DFT results

ωB97M-V//ωB97X-D3(BJ) predicts that the gas-phase dissociation SiH2(SMe)⁻ → SiH2 + SMe⁻ (remark: not checked against measurements) has a D(0 K) of 2.54 eV.
ωB97M-V//ωB97X-D3(BJ) gives the gas-phase dissociation Ir(hfac)(C2H4)2⁺ → Ir(C2H4)2 + hfac⁺ (rearranged) (hfac: hexafluoroacetylacetonato) (remark: not checked against measurements) a D(0 K) of 6.34 eV.
ωB97M-V//ωB97X-D3(BJ) predicts that the gas-phase dissociation ZnMe(SH)⁻ → Zn(SH)⁻ + CH3 (remark: not checked against measurements) has a D(0 K) of 1.41 eV.
ωB97M-V//ωB97X-D3(BJ) gives NbI2⁻ formation by gas-phase elimination of atomic I from NbI3⁻ (remark: not checked against measurements; includes a large, rough spin-orbit shift) a D(0 K) of 3.48 eV.
ωB97M-V//ωB97X-D3(BJ) gives the gas-phase dissociation SiH3(NHtBu)⁺ → SiH3⁺ + NHtBu (remark: not checked against measurements) a D(0 K) of 3.79 eV.
ωB97M-V//ωB97X-D3(BJ) gives the unimolecular decomposition of the free CrF4 cation to F + CrF3⁺ (remark: not checked against measurements; unsure, as CCSD(T) disagrees) a D(0 K) of 2.92 eV.
ωB97M-V//ωB97X-D3(BJ) gives the unimolecular decomposition of the free ClO3F cation to F + ClO3⁺ (remark: not checked against measurements) a D(0 K) of 0.89 eV.
ωB97M-V//ωB97X-D3(BJ) gives the gas-phase dissociation InH2(OSiMe3)⁻ → InH2 + OSiMe3⁻ (remark: not checked against measurements) a D(0 K) of 2.10 eV.
ωB97M-V//ωB97X-D3(BJ) gives Fe(C6H6)⁺ → Fe⁺ + C6H6 (gas phase) (remark: not checked against measurements; unsure, as CCSD(T) disagrees; a structure keeps a stray imaginary mode; a ground state's spin is unsure) a D(0 K) of 2.94 eV.
ωB97M-V//ωB97X-D3(BJ) gives O⁺ elimination from ZrOBr2⁺ in vacuum to yield ZrBr2 (remark: not checked against measurements) a D(0 K) of 11.26 eV.
ωB97M-V//ωB97X-D3(BJ) predicts that the gas-phase dissociation Li(allyl)⁺ → Li + allyl⁺ (remark: not checked against measurements) has a D(0 K) of 3.74 eV.
ωB97M-V//ωB97X-D3(BJ) predicts that the gas-phase dissociation Hf(vinyl)4⁺ (rearranged) → Hf(vinyl)3⁺ + C2H3 (remark: not checked against measurements) has a D(0 K) of 3.74 eV.